DFT results

LDA predicts that CrMnPt₆ in P4/mmm, No. 123 has an energy of formation of -0.2 eV/atom.
SevenNet-0 (machine-learned potential) gives ordered Mg₀.₄Hg₀.₆Te in I4̄m2, No. 119 (biaxially strained by +1.6% in the (001) plane, cell otherwise fixed) an energy relative to the unstrained cell of 4.144 meV/atom and a mean in-plane stress, positive in tension of 1.108 GPa.